Computed values

According to PBEsol, cubic LiYAuAl in F-43m has a ΔHf of -0.65 eV/atom.
At the PET-OMAD-S (machine-learned potential) level, GaAl2B2Sb5 in Imm2 shows an elastic Debye temperature θD of 294.4 K.